{"formula": "AlGa2As3(11-20) surface", "sg": "P3m1, No. 156", "case": "10.0 Å thin film", "xc": "HSE06@PBE", "ionization energy [eV]": 5.46}
{"formula": "Pd5CdSe", "sg": "P4/mmm", "xc": "SCAN", "DOS within ~0.4 eV of EF [states/eV per atom]": 0.335}